DFT results

Task: estimate the BEEF-vdW result for V_Ga⁰ (4-fold site) in Ba₂Zn₄Ga₃Si (space group P4̄m2) (30-atom cell, from the pure elements) (remark: doubtful: it includes the strain energy of another functional's geometry).
Answer: formation energy 0.36 eV